Computed values

carborundum, diffusion of carbon-site boron via carbon vacancies, 3C, singly positive / RPA+ on HSE06's orbitals (remark: this method missed its lab check) / three-dimensional diffusion barrier: 5.57 eV
MgO in Fm-3m, Cu migration by the interstitial mechanism, rock-salt, charge +1 / r²SCAN / three-dimensional migration energy: 0.19 eV
TiO2, Ge migration by the interstitial mechanism, anatase, charge +4 / HSE (remark: this method missed its lab check) / three-dimensional diffusion barrier: 1.41 eV
zinc(II) selenide, silver interstitial migration, singly positive / HSE / three-dimensional migration energy: 0.34 eV
boron nitride, vanadium interstitial migration, zinc-blende, doubly positive, unpaired electrons: 3 / RPA+ on r²SCAN's orbitals (remark: If the spin changes on the way, to 1 unpaired electrons, the barrier in r2SCAN could be as low as 1.42 eV; If the spin changes on the way, to 1 unpaired electrons, the barrier in HSE06 could be as low as 1.44 eV; this method missed its lab check) / three-dimensional diffusion barrier: 2.15 eV
hafnium dioxide, gold interstitial migration, monoclinic, triply positive / r²SCAN (remark: this method missed its lab check) / three-dimensional diffusion barrier: 3.82 eV
HfSiO4, Cu migration by the interstitial mechanism, zircon-type, charge +2, unpaired electrons: 1 / RPA+ on HSE06's orbitals (remark: this method missed its lab check) / migration energy barrier in the [0 0 1] direction: 0.32 eV
GeO2 in P42/mnm, K migration by the interstitial mechanism, rutile, charge +1 / r²SCAN / energy barrier for migration along [0 0 1]: 0.24 eV / upper limit of the migration energy for three-dimensional diffusion: 2.26 eV
gallium(III) nitride, diffusion of gallium-site titanium via gallium vacancies, doubly negative / RPA+ on HSE06's orbitals (remark: this method missed its lab check) / migration barrier in the (0 0 1) plane: 2.35 eV
ZrO2, F migration by the interstitial mechanism, tetragonal, charge -1 / HSE (remark: With this defect the whole of the smaller supercell can distort from the tetragonal structure, and fall in r2SCAN by 0.4 eV; this method missed its lab check) / three-dimensional diffusion barrier: 1.19 eV
Ga8As7P in F-43m, Ga migration by the vacancy mechanism, charge: 3, path: the easiest / r²SCAN on a learned potential's paths / diffusion barrier: 2.09 eV
molybdenum(IV) sulfide in P63/mmc, no. 194, magnesium interstitial migration, bulk 2H, doubly positive / HSE / migration barrier in the (0 0 1) plane: 1.00 eV